[r2SCAN+rVV10] tetragonal TiAl₃(112) deposited on tetragonal NiSi₃P₄(102): minimum distance across the interface d_min = 2.34 angstrom, interfacial dipole = -0.766 eV
[r2SCAN meta-GGA] kagome Fe₃Sn₂ (space group #166): mean atomic volume = 16.4 Å3/atom